{"compound": "Ba₂YInS₅", "space_group": "Cmc2₁", "system": "negative charge carriers (e⁻)", "method": "HSE06 + spin-orbit coupling", "thermopower S with 1e+18 carriers/cm³ at 600 K [μV/K]": -463, "thermopower S with 1e+19 carriers/cm³ at 600 K [μV/K]": -271, "thermopower S with 1e+20 carriers/cm³ at 600 K [μV/K]": -121}
{"compound": "double perovskite Ba₂SmSbO₆", "method": "r²SCAN", "remark": "4f levels left out", "calculated smallest direct band-gap energy Eg,dir [eV]": 4.79, "calculated Eg^SOC [eV]": 4.78, "calculated direct band gap with SOC [eV]": 4.78}